Within r2SCAN+rVV10, hexafluoroacetylacetone (enol) adsorbed on bare amorphous InGaZnO4 (molecular adsorption, coverage 0.86 nm⁻²) (remark: one small patch, and a learned potential made the glass; at best metastable, as a reacted form is lower in r2SCAN+rVV10; a bond of the surface opens) is found to have a shortest adsorbate–surface O–Zn distance of 1.99 Å, a shortest adsorbate–surface O–Ga distance of 1.91 Å, a shortest adsorbate–surface C–O distance of 1.35 Å, a largest adsorption-induced change in C-O bond length of 0.188 Å, a maximum change in C–C bond length upon adsorption of 0.139 Å and a largest adsorption-induced change in C-F bond length of 0.067 Å.